{"formula": "LaRuSn", "sg": "C2/m", "case": "(001) surface, 14.9 Å film", "xc": "BLYP", "work function [eV]": 2.01}
{"formula": "(101) AuFe2Zr3 surface", "sg": "P4/mmm", "case": "d_slab = 8.9 Å", "xc": "EAM (force field)", "surface formation energy [J/m2]": 1.98}
{"formula": "(11-20) I6MnSbTl surface", "sg": "P312", "case": "d_slab = 11.3 Å", "xc": "HSE06", "max. atomic spin moment m_s [μ_B]": 4.661}
{"formula": "(001) In2IrO6 surface", "sg": "P4_2/mnm", "case": "d_slab = 19.7 Å", "xc": "LDA", "net magnetic moment μ [Bohr magnetons per atom]": 0.00}